Formula  Space group  Case  Functional  Work function [eV]
In2 Sc3 Te6(1 1 0)  C2/m, monoclinic  5.9 Å thick  DFT-PBEsol  4.63
Mg3 Sc3 Y1(0001)  P63/m, hexagonal  10.5 Å thick  r²SCAN+D3(BJ)-ATM  3.78
Al1 Cu1 Pd2(1 0 0)  I4/mmm, tetragonal  10.0 Å thick  r²SCAN+D3(BJ)-ATM  4.59
Ca1 Mn1 Ni1 P2(1 0 0)  I-4m2, tetragonal  7.5 Å thick  DFT (LDA)  4.20